First-principles data

- ordered HfS0.5Se1.5 [P3m1], -1% biaxial strain in the (0001) plane: r²SCAN+D3(BJ) cell length a 3.676 angstrom, unit-cell parameter c 12.29 angstrom, D_calc 7.227 g cm⁻³, mean nearest-neighbour distance 2.612 angstrom, shortest center-to-vertex distance in the S coordination polyhedron 2.534 angstrom, longest S–neighbour distance in the first coordination sphere 2.534 angstrom
- PbS3 [P21/m], at 3 GPa: HSE06 (remark: doubtful) calculated energy gap 0.21 eV
- ordered In0.5Al0.5As [P3m1], -3% biaxial strain in the (11-20) plane: HSE06 calculated energy gap 1.49 eV
- Ba2MnP2O8 [C2/m], +0.8% biaxial strain in the (001) plane: GAM total magnetic moment per atom 0.38 μ_B/atom
- Mg3InHf4Co6 [Pm]: PBEsol (remark: doubtful: the average over energy may be far from the value at the Fermi level itself, and can even change the other way) electronic DOS in a window of about ±0.4 eV centered on the Fermi energy 0.825 states/eV per atom
- Mn2Se3 [P21/m]: LDA electronic DOS in a window of about ±0.2 eV centered on the Fermi energy 0.807 states/eV per atom, spin polarisation near the Fermi level -9.27 %, maximum local spin moment 3.659 Bohr magnetons
- CdScSbS [R3m], on the lattice of CdInSbS: MACE-MPA-0 (machine-learned potential) C44 11.24 GPa, ν_VRH 0.382, polycrystalline longitudinal sound velocity 3.159 km s⁻¹, isotropic aggregate V_S 1.379 km s⁻¹, elastic-constant Debye temperature T_D 147.2 K
- C3I3N3 [R-3c], at 3 GPa: HSE06+D3 mean atomic volume 19.2 Å3/atom
- CoAg2Sn4 [C2/m]: r2SCAN incompressibility 79 GPa
- CoNiAg2 [P-6m2]: EAM (force field) C44 33.68 GPa, ν_VRH 0.363, polycrystalline longitudinal sound velocity 4.429 km s⁻¹, isotropic aggregate V_S 2.056 km s⁻¹, elastic-constant Debye temperature T_D 283.3 K
- Mo2RuNiSi2 [F-43m]: MACE-MPA-0 (machine-learned potential) isotropic aggregate V_S 2.833 km s⁻¹, elastic-constant Debye temperature T_D 380.3 K
- Pd2PtSn4 [C2/m]: PBEsol mean atomic volume 20.8 Å3/atom
- CoAgCu2 [Pmm2]: SevenNet-0 (machine-learned potential) arithmetic mean of the Voigt and Reuss shear moduli 32.94 GPa, Hill Young's modulus E_H 90.56 GPa, ν_VRH 0.375, polycrystalline longitudinal sound velocity 4.205 km s⁻¹, isotropic aggregate V_S 1.883 km s⁻¹, elastic-constant Debye temperature T_D 268.0 K
- Y2H2BrI3 [P-3m1], P-3m1 order with 20% unlike pairs: LDA (remark: doubtful: it includes the strain energy of another functional's geometry) ΔE relative to the P3m1 ordered structure (20% unlike pairs) 0.026 meV atom⁻¹
- C9H8BrNO [P-1], at 4 GPa: r²SCAN+D3(BJ) wavenumber of the lowest-lying optical phonon at the Brillouin zone centre (negative if imaginary) 70.97 cm-1
- Cr3MnO8 [Cm]: PET-OMat-S (machine-learned potential) arithmetic mean of the Voigt and Reuss shear moduli 50.62 GPa, Hill Young's modulus E_H 134.5 GPa, ν_VRH 0.329, polycrystalline longitudinal sound velocity 6.987 km s⁻¹, isotropic aggregate V_S 3.529 km s⁻¹, elastic-constant Debye temperature T_D 521.3 K
- Sc2FeGe4Sn2 [I4/mmm]: MACE-MPA-0 (machine-learned potential) heat of formation -0.23 eV per atom
- YInOTe2 [P4/nmm]: PBEsol incompressibility 45 GPa
- Pt7Sn [Fm-3m]: PET-OMat-S (machine-learned potential) mean atomic volume 16.1 Å3/atom
- Nb2WCo5 [Imm2]: MACE-MPA-0 (machine-learned potential) wavenumber of the lowest-lying optical phonon at the Brillouin zone centre (negative if imaginary) 81.21 cm-1
- MgMnSi [P4/nmm], +2.4% uniaxial strain along [001]: PBEsol strain energy per atom 3.579 meV atom⁻¹, uniaxial normal stress (compression negative) 3.271 GPa
- BiZnPTe [R-3m], -0.5% biaxial strain in the (0001) plane: HSE06+D3 calculated energy gap 0.90 eV
- Sr2CaMgCl8 [Cmmm], -1% biaxial strain in the (100) plane: HSE06 mean atomic volume 28.9 Å3/atom
- Ca6Zn2N [Fm-3m], on the lattice of Ca6Mg2N: r²SCAN+rVV10 (remark: doubtful) electronic DOS in a window of about ±0.2 eV centered on the Fermi energy 0.725 states/eV per atom